Crystal	Symmetry	System	Functional	Remark	Result
wurtzite AlN	-	substitutional zirconium impurity at the aluminum site, net spin 1 μB at charge 0 and 2 μB at charge -1	DFT-HSE06	such energies were too low in their lab check	vertical excitation energy from the defect level to the CBM, initial charge state -1 1.09 eV; vertical transition energy for radiative hole capture, initial charge state -1 4.50 eV
Ta(HCl)(NH) adsorbed on the N-terminated (10-11) surface of ε-TaN	-	-	RPBE//rev-vdW-DF2	the same calculation in rev-vdW-DF2 missed its lab check; some starts fell apart, so it may be short-lived	formation energy relative to Ta(s), HCl(g), NH3(g) and H2(g) 0.05 eV
polar orthorhombic (Pca21) HfO2 with Ce on 6.25% of the cation sites, with the dopants filling adjacent cation planes in turn, normal to the polar phase's b axis	-	stress-free, Hf30Ce2O64 cell, uniform polarization reversal with the polar and spacer layers swapping roles	DFT (LDA)	not checked against measurements; another path to the same state is lower	polarization switching barrier 129.7 meV per formula unit
cubic diamond (C)	-	yttrium at a substitutional site, in its lowest form at each charge	DFT-HSE06	-	ΔE_f (q = 0) at a hydrostatic volume change ΔV/V_0 = -1.5% 746 meV; ΔE_f (q = 0) at a hydrostatic volume change ΔV/V_0 = +1.5% -732 meV; strain-induced change in formation energy of the defect in charge state 0, most favourable orientation, (001) biaxial strain of -2% 1684 meV; strain-induced change in formation energy of the defect in charge state 0, most favourable orientation, (001) biaxial strain of +2% -1786 meV; change in defect formation energy at -1% strain under uniaxial stress along [110] for charge state 0, most favorable orientation 265 meV; change in defect formation energy at +1% strain under uniaxial stress along [110] for charge state 0, most favorable orientation -594 meV
MoO2F2(a) → MoOF2(a) + O(a) on the Mo(111) facet	-	-	RPBE//rev-vdW-DF2	-	transition-state energy relative to the adsorbed reactant 0.61 eV; saddle-point energy with respect to the gaseous reactant -3.24 eV
cleavage of fluorine from surface-bound SiF2CH3, with SiFCH3 and F both staying adsorbed, on tetragonal MoSi2(112) terminated by silicon	-	-	harmonic transition-state theory on r²SCAN+rVV10//rev-vdW-DF2	the same calculation in rev-vdW-DF2 missed its lab check on barriers; no saddle was found on the path	log10 k_fwd (s⁻¹) at 200 °C 9.0; log10 k_fwd (s⁻¹) at 300 °C 9.7; log10 k_fwd (s⁻¹) at 400 °C 10.2; log10 of the backward rate constant in site⁻¹ s⁻¹ at 300 °C and unit coverages 8.6
ZnInGaO4	No. 160	substitutional hafnium impurity at the zinc site, ordered model, charge +2, no free-carrier scattering, 1e20 defects/cm³, 300 K, relaxation-time approximation	HSE06 (partly with r²SCAN force constants) + T-matrix and Boltzmann transport	the same calculation in r2SCAN missed its lab check on dopants that give free carriers; the defect's scattering is probably a little low; the real, disordered material conducts heat much less well	upper cutoff frequency for 50% of the cumulative phonon thermal conductivity 1.4 THz; MFP at the 50% point of the phonon thermal conductivity accumulation function 220 nm
COH(a) → CO(a) + H(a) on the Ir(211) facet	-	-	optB88-vdW//rev-vdW-DF2	not checked against measurements	reaction energy E_rxn, non-interacting separate adsorbates -1.18 eV
H interstitial in an amorphous Ga-Zn mixed oxide (Ga:Zn = 5:1 by moles of metal)	-	charge -1, with H bonded to Ga at 1.55 Å, and 2.67 Å from the nearest O	DFT-r2SCAN	a learned potential made the glass; this method's wavenumbers just missed their lab check	frequency of the highest harmonic H mode 1938 cm⁻¹; Bader charge on H -0.40 e
gas-phase reaction Sb(SiMe3)3 + NH3 → Sb(SiMe3)2(NH2) + SiHMe3	-	-	transition-state theory on ωB97M(2)//PBE0-D3(BJ)	not checked against measurements; the barrier from the reactants' complex may be much higher	log10(k′/s⁻¹), with k′ the pseudo-first-order rate constant at 100 Pa co-reactant and 200 °C -24.5; log10(k′/s⁻¹), with k′ the pseudo-first-order rate constant at 100 Pa co-reactant and 300 °C -19.7; log10(k′/s⁻¹), with k′ the pseudo-first-order rate constant at 100 Pa co-reactant and 400 °C -16.4
a-In–Ga–Zn–O with cation ratio In:Ga:Zn = 1:3:2	-	O atom (bonded to 1 In and 2 Ga at 1.91 to 2.09 Å), defect-free, quenched sample 3	r²SCAN with semicore states	such values missed their lab check; a learned potential made the glass	¹⁷O C_Q 4.97 MHz
quartz (SiO2)	No. 154	substitutional fluorine impurity at the oxygen site adjacent to a substitutional phosphorus impurity at the silicon site, charge +1, spin 1/2, about C1 symmetry, nucleus: P with 3 O at 1.53 to 1.55 Å, part of the defect and with the most spin	DFT-HSE06	this charge is never the stable one; the isotropic part lacks core polarization	³¹P Fermi contact hyperfine constant 2896 MHz; ³¹P anisotropic hyperfine coupling constant b (A∥ = a + 2b) 184 MHz
OsSi	Pm-3m	Si on Os's site	r²SCAN + dilute-defect thermodynamics	not checked against measurements	low-temperature effective formation energy at exact stoichiometry 2.71 eV
extra S atom at an in-layer interstitial site of free-standing ML 2H-WS2 at 2% tensile biaxial strain	-	-	r²SCAN+rVV10	-	stable defect charge q (E_F = midgap) 0.00 e
clean (100)-oriented TiN surface	-	diethylzinc adsorbed, 1.16 nm² cell	transition-state theory on optB88-vdW//r²SCAN+rVV10	not checked against measurements	activation energy for molecular desorption from the Arrhenius equation at 250 °C 0.95 eV; log10 of the molecular desorption rate constant in s⁻¹ at 150 °C 6.0; log10 of the molecular desorption rate constant in s⁻¹ at 250 °C 8.1; log10 of the molecular desorption rate constant in s⁻¹ at 350 °C 9.6; log10 of the molecular desorption rate constant in s⁻¹ at 450 °C 10.6
amorphous indium gallium zinc oxide (In:Ga:Zn = 1:1:2 in atomic ratio) with interstitial hydrogen	-	mean over samples, Fermi level at the conduction band minimum, against ½H2	DFT-r2SCAN	a learned potential made the glass; the activation energy is too high, to judge by measurements	formation plus migration energy for long-range diffusion, from the lowest-energy site, charge state +1 0.04 eV
wurtzite Ga0.75Sc0.25N with B on 16.7% of the cation sites	-	stress-free, one quasi-random Ga28Sc12B8N48 cell	DFT-HSE06	not checked against measurements	open-circuit LA velocity along c, v_L^D 7.59 km s⁻¹
m-HfO2	-	substitutional cobalt impurity at the hafnium site, charge +2, spin 3/2, about C1 symmetry	r²SCAN on HSE06 geometries	a lower, rearranged state exists; the ground state is unsure	N↑ − N↓ summed over all Co atoms 0.97 electrons; N↑ − N↓ summed over all Hf atoms -0.05 electrons; N↑ − N↓ summed over all O atoms 2.07 electrons
amorphous In-Ga-Zn oxide (In:Ga:Zn = 1:1:4)	-	Zn atom (bonded to 4 O at 1.93 to 2.07 Å), defect-free, quenched sample 4	r²SCAN with semicore states	such values missed their lab check; a learned potential made the glass	⁶⁷Zn C_Q 23.4 MHz
neutral Mg atom interacting with a neutral Xe atom in vacuum	-	lowest electronic state found, relative to the separate atoms	scalar-relativistic r²SCAN	not checked against measurements	interaction energy at a separation of 0.2 Å 11281.7 eV; interaction energy at a separation of 0.25 Å 6965.3 eV; interaction energy at a separation of 0.3 Å 4642.6 eV; interaction energy at a separation of 0.35 Å 3230.3 eV; interaction energy at a separation of 0.4 Å 2286.4 eV; interaction energy at a separation of 0.45 Å 1657.6 eV
amorphous indium zinc oxide with an atomic In:Zn ratio of 2:1	-	Zn atom (bonded to 4 O at 1.91 to 2.09 Å), defect-free, quenched sample 2	HSE06 on r²SCAN geometries	such values missed their lab check; a learned potential made the glass	⁶⁷Zn C_Q 24.5 MHz
Si(100)-(2×1), with one F on each dimer atom	-	one impact of a neutral 5 eV Cl atom, incident along the normal, on a line that passes 1.31 Å from Si 2.5 Å below the top and 0.63 Å from Si 3.9 Å below the top, slab at 0 K, at the moment of the greatest force on the projectile	RPBE on r²SCAN geometries	not checked against measurements; one trajectory, not a mean	PE vs. resting slab + distant projectile 2.69 eV
surface-bound CH2NCH on (001)-oriented, Mo/N-terminated beta-phase Mo2N	-	-	RPBE//rev-vdW-DF2	the same calculation in rev-vdW-DF2 missed its lab check; the program warned about an electronic state	ΔE_form with CH4, NH3 and H2 gases as the energy reference 2.58 eV
Ru(EtCp)2 adsorbed on bare Ru(0001)	-	coverage 0.99 per nm², reacted: split into RuC14H16 (on Ru) and 2 × H (on Ru), 2 C-H bonds opened	rev-vdW-DF2	the same calculation in r2SCAN+rVV10 missed its lab check; other products may be lower	reactive adsorption energy from the gas (negative if exothermic) -2.35 eV